Ge₉Si (space group Cm), antimony-on-germanium substitution (site 3 of 9), sublattice concentration 1/27 by PBE+rVV10L (remark: doubtful: it includes the strain energy of another functional's geometry) => substitution energy 0.77 eV